First-principles data

vdW-DF-cx gives KNaLiAg₃P₂ in R3m (on the lattice of KNaLiAu3P2) a calculated smallest direct gap of 0.696 eV.
DFT (r2SCAN) predicts that NiPtCuAl₃ in Pmm2 has a volume of 15.9 Å³ per atom.
DFT (r2SCAN) predicts that Cu₃Al₅ in C2/m has a lattice constant a of 11.34 Å, a lattice constant b of 2.769 Å, a lattice constant c of 8.762 Å, a density of 4.847 g/cm³, a mean distance to the nearest neighbour of 2.570 Å and a β of the conventional cell of 125.8 °.
DFT (r2SCAN) predicts that Pd₁₀InHgSe₂ in I4/mmm (+2% biaxial strain in the (001) plane, other dimensions held) has a mean distance to the nearest neighbour of 2.665 Å, a shortest distance from Pd to its first shell of neighbours of 2.582 Å and a longest distance from Pd to its first shell of neighbours of 3.096 Å.
DFT (r2SCAN) predicts that BaSrO2 in P4/mmm has a formation energy of -2.82 eV per atom.
DFT (r2SCAN) gives aluminium(II) oxide in Imm2 a calculated band gap of 2.53 eV.
MACE-MPA-0 (machine-learned potential) gives ZrTiSn₂Se₂ in P4mm a volume of 21.7 Å³ per atom.
DFT (r2SCAN) predicts that V5Se4 in I4/m (at 8 GPa) has a change in volume of -5.867 %.
vdW-DF-cx gives PdIn in Pm3̄m (+3% biaxial strain in the (111) plane) a density of states within about 0.2 eV of the Fermi level of 0.371 states/eV per atom and a mean in-plane stress, positive in tension of 5.432 GPa.
hybrid DFT (HSE06) predicts that Li₂Al₂GeO₆ in C2/m has a calculated smallest direct gap of 6.999 eV.
DFT (r2SCAN) gives AgCuAl₂Se₄ in Amm2 an energy relative to the I-42m order of 10.43 meV/atom.
DFT (r2SCAN) predicts that Be2Si2P3As in Pm (P1 order with 50% unlike pairs) (remark: doubtful: the gap is so narrow that the bands may be inverted) has a mean electron effective mass of 0.26 electron masses.
DFT (r2SCAN) predicts that Co₂CuAl₄ in I4/mmm has an elastic constant C44 of 71.02 GPa, a Poisson's ratio (Hill average) of 0.268, a longitudinal speed of sound in a polycrystal of 6.385 km/s, a transverse speed of sound in a polycrystal of 3.596 km/s and an elastic Debye temperature of 503.2 K.
PET-OMAD-S (machine-learned potential) gives PSe₂ in R3̄m (remark: doubtful: it includes the strain energy of another functional's geometry) a formation energy of -0.05 eV per atom.
DFT (PBEsol) predicts that Y₆AgIn₅ in Cmmm has a calculated band gap of 0.00 eV.
hybrid DFT (HSE06) predicts that KBa₂BiO₅ in Immm (-1% biaxial strain in the (010) plane) has a calculated band gap of 3.16 eV.
TASK predicts that RbLiPtF₆ in P312 (remark: doubtful) has a mean electron effective mass of 8.92 electron masses.
DFT (PBEsol) gives Co₂Pt₃ in R3̄m a formation energy of 0.01 eV per atom.
MACE-MPA-0 (machine-learned potential) gives Y₅O₇ in C2/m a lowest optical phonon at the zone centre (negative if imaginary) of 54.81 cm⁻¹.
HSE06@PBE predicts that Al₈PAs₃Sb₄ in C2 (-0.75% uniaxial strain along [010]) has a calculated band gap of 1.74 eV.
hybrid DFT (HSE06) gives Cu3Bi3Te5Se in Cm a formation energy of -0.16 eV per atom.
rVV10 gives Nb2CSe2 in P-3m1 a density of states within about 0.2 eV of the Fermi level of 0.225 states/eV per atom.
PBE0@PBE gives a sheet of Sn2SSe (+0.75% biaxial strain in its plane) an ionization potential of 4.79 eV.
In the lab, unstrained CdS (wurtzite, P63mc) shows a band gap of 2.42 eV (at Γ). hybrid DFT (HSE06) predicts that cadmium monosulfide in R3m (+1.5% uniaxial strain along [1-100]) has a calculated smallest direct gap of 2.164 eV, an energy relative to the unstrained cell of 0.695 meV/atom and a uniaxial stress, positive in tension of 0.801 GPa.
DFT (PBEsol) predicts that In₄AlSb₄As in I4̄m2 has a volume of 32.2 Å³ per atom.
DFT (PBEsol) gives SrBi₂O₆ in P3̄1m (at 5 GPa) a mean electron effective mass of 0.36 electron masses.
DFT (r2SCAN) gives Y2AuMg in Fm-3m an elastic constant C44 of 37.53 GPa, a Poisson's ratio (Hill average) of 0.309, a longitudinal speed of sound in a polycrystal of 3.946 km/s, a transverse speed of sound in a polycrystal of 2.073 km/s and an elastic Debye temperature of 237.0 K.
SCAN+rVV10 gives Li₁₄Mn₂O₉ in P3̄ (+2% biaxial strain in the (0001) plane) a largest spin moment on one atom of 4.300 μB.
HISS+SOC gives Ir₄AgCu in Amm2 (-2.4% uniaxial strain along [010]) a density of states within about 0.2 eV of the Fermi level of 0.533 states/eV per atom.
TASK gives C₁₆H₁₁BrO in P2₁/c (at 1 GPa) a hole mass (harmonic mean over directions) of 3.873 m_e.
G0W0+BSE gives SiBr4 in C2/c (at 8 GPa) a binding energy of the lowest direct exciton of 0.946 eV, an energy of the lowest bright exciton of 5.931 eV and a refractive index at 589 nm with excitons of 2.009.
DFT (PBEsol) predicts that Nb₄Co₃Ni₃Cu₂ in Pm (+1.6% biaxial strain in the (001) plane) has a calculated band gap of 0.00 eV.